DFT-PBE predicts that NbTaO₅ (#25) (+2% biaxial strain in (001), no Poisson relaxation) has a hole conductivity effective mass (directional harmonic mean) of 2.005 m_0, an elastic strain energy of 13.17 meV atom⁻¹ and a mean biaxial stress (tension positive) of 8.445 GPa.
AM05 gives matlockite-type BaFCl (#129) a hole conductivity effective mass (directional harmonic mean) of 1.579 m_0.
DFT (LDA) gives InScY₂N₄ (#47) a hole conductivity effective mass (directional harmonic mean) of 0.314 m_0.
PBEsol+D3(BJ) predicts that NaInTe2 (I4/mcm) (at 0.5 GPa) has a hole conductivity effective mass (directional harmonic mean) of 0.470 m_0.
DFT (LDA) predicts that cinnabar (HgS) (P3221) has a hole conductivity effective mass (directional harmonic mean) of 1.013 m_0.
DFT-PBE gives ordered Sc₀.₅Al₀.₅N (#12) a hole conductivity effective mass (directional harmonic mean) of 0.423 m_0.
DFT-PBEsol gives YScAlN3 (Imm2) (at 4 GPa) a hole conductivity effective mass (directional harmonic mean) of 0.419 m_0.
DFT-PBE predicts that ScInN2 (P-3m1) has a hole conductivity effective mass (directional harmonic mean) of 0.414 m_0.
WC predicts that SnZrMg₂O₆ (#225) (remark: doubtful) has a hole conductivity effective mass (directional harmonic mean) of 1.508 m_0.
DFT-PBE gives NaBiO2 (C2/c) (+1.5% uniaxial strain along [001]) a hole conductivity effective mass (directional harmonic mean) of 0.672 m_0, an elastic strain energy of 1.236 meV atom⁻¹ and an applied uniaxial stress (σ > 0 for tension) of 1.762 GPa.
DFT (LDA) gives ZnPbS₂ (#156) a hole conductivity effective mass (directional harmonic mean) of 0.496 m_0.
DFT (LDA) gives a 2D slab of ordered WSe₁.₅Te₀.₅ a hole conductivity effective mass (directional harmonic mean) of 0.402 m_0.
DFT-r2SCAN predicts that SnAl₂Zn₃O₈ (#8) (keeping the Cd₃Al₂SnO₈ lattice) (remark: doubtful) has a hole conductivity effective mass (directional harmonic mean) of 2.522 m_0.
DFT-PBEsol gives LaYAl2O6 (I-42m) (-1.6% uniaxial strain along [100]) a hole conductivity effective mass (directional harmonic mean) of 0.978 m_0, an elastic strain energy of 2.649 meV atom⁻¹ and an applied uniaxial stress (σ > 0 for tension) of -5.137 GPa.
DFT-PBEsol gives rhodium sesquioxide (Rh₂O₃) (#167) ((0001) plane strained biaxially by +1%) a hole conductivity effective mass (directional harmonic mean) of 1.953 m_0, an elastic strain energy of 2.013 meV atom⁻¹ and a mean biaxial stress (tension positive) of 3.055 GPa.
DFT-PBEsol predicts that NbTaMgO₆ (#113) (+3% biaxial strain in (100), no Poisson relaxation) has a hole conductivity effective mass (directional harmonic mean) of 2.130 m_0, an elastic strain energy of 26.12 meV atom⁻¹ and a mean biaxial stress (tension positive) of 11.50 GPa.
optB88-vdW predicts that ordered Hf₀.₅Zr₀.₅Cl₄ (#2) (remark: doubtful) has a hole conductivity effective mass (directional harmonic mean) of 1.984 m_0.
DFT-PBEsol gives PdCs₂F₆ (#225) (remark: doubtful) a hole conductivity effective mass (directional harmonic mean) of 5.578 m_0.
DFT-PBEsol predicts that Ti₂ZrPb₃O₉ (#35) has a hole conductivity effective mass (directional harmonic mean) of 0.509 m_0.
DFT-PBEsol predicts that Sn3SiGe5C9 (P31m) (-1% biaxial strain in the (0001) plane) has a hole conductivity effective mass (directional harmonic mean) of 0.389 m_0, an elastic strain energy of 3.591 meV atom⁻¹ and a mean biaxial stress (tension positive) of -4.314 GPa.
DFT-PBE gives MgPb₃Se₄ (#166) a hole conductivity effective mass (directional harmonic mean) of 0.162 m_0, a Hill-averaged shear modulus GH of 25.54 GPa, a Young's modulus (Voigt–Reuss–Hill average) of 65.44 GPa, a single-crystal elastic constant C11 of 77.75 GPa and a single-crystal elastic constant C12 of 33.16 GPa.
DFT-PBE gives In2GaAlO6 (Cm) (-3% uniaxial strain along [010], other dimensions held) a hole conductivity effective mass (directional harmonic mean) of 2.548 m_0.
DFT-PBEsol predicts that HfZrPbBaO₆ (#47) (keeping the BaPbZrTiO₆ lattice) has a hole conductivity effective mass (directional harmonic mean) of 0.514 m_0.
DFT (LDA) predicts that ordered Mg₀.₅Zn₀.₅Se (#156) has a hole conductivity effective mass (directional harmonic mean) of 0.393 m_0.
DFT-PBEsol predicts that ordered In₀.₅Al₀.₅P (#115) has a hole conductivity effective mass (directional harmonic mean) of 0.246 m_0.
DFT-PBE predicts that YLa₅O₉ (#156) (remark: doubtful) has a hole conductivity effective mass (directional harmonic mean) of 4.498 m_0.
rSCAN gives InGaN2 (P63mc) (at 8 GPa) a hole conductivity effective mass (directional harmonic mean) of 0.737 m_0.
DFT-PBEsol predicts that Zn₆S₄TeSe (#146) has a hole conductivity effective mass (directional harmonic mean) of 0.346 m_0.
DFT-PBEsol gives Sc₄N₃F₃ (#5) (+1% uniaxial strain parallel to [100]) a hole conductivity effective mass (directional harmonic mean) of 2.263 m_0, an elastic strain energy of 0.323 meV atom⁻¹ and an applied uniaxial stress (σ > 0 for tension) of 0.826 GPa.
DFT-PBE predicts that Sc₃C₂Cl (#164) (remark: doubtful) has a hole conductivity effective mass (directional harmonic mean) of 0.401 m_0.
SCAN predicts that BaFe2HfO6 (R3) has a hole conductivity effective mass (directional harmonic mean) of 1.898 m_0 and a highest spin magnetic moment among all atomic sites of 3.968 Bohr magnetons.
GLLB-SC predicts that perovskite caesium cadmium fluoride (remark: doubtful) has a hole conductivity effective mass (directional harmonic mean) of 1.009 m_0.